Computed values

crystal; space group; system; functional; result
AlInSc2N4; P2/m; +0.75% uniaxial strain along [001]; PBE; "distance from scandium to the furthest atom in its first coordination sphere 2.329 Å; ⟨ε⊥⟩ -0.170 %"
Zr3ScSi4; Imm2; +3% biaxial strain in the (001) plane; PBE; "distance from scandium to the furthest atom in its first coordination sphere 2.948 Å; strain perpendicular to the (001) plane -1.254 %"
ScYSi2O7; C2; +1% uniaxial strain along [100]; PBEsol; "distance from scandium to the furthest atom in its first coordination sphere 2.137 Å; ⟨ε⊥⟩ -0.351 %"
ScMnNi2P2; Pmn21; +3% biaxial strain in the (001) plane; PBEsol; "distance from scandium to the furthest atom in its first coordination sphere 2.913 Å; strain perpendicular to the (001) plane -1.899 %"
SrSc2HfO6; Imm2; at 4 GPa; PBEsol; "distance from scandium to the furthest atom in its first coordination sphere 2.240 Å; volumetric change -2.598 %"
ScAl2N3; Cm; +1.2% uniaxial strain along [100]; PBE; "distance from scandium to the furthest atom in its first coordination sphere 2.146 Å; ⟨ε⊥⟩ -0.341 %"
FeBiSc2O6; Cm; +2% biaxial strain in the (001) plane; PBEsol; "distance from scandium to the furthest atom in its first coordination sphere 2.100 Å; strain perpendicular to the (001) plane -1.230 %"
Al2GaScN4; Pm; -0.8% biaxial strain in the (001) plane; PBE; "distance from scandium to the furthest atom in its first coordination sphere 2.141 Å; strain perpendicular to the (001) plane 0.640 %"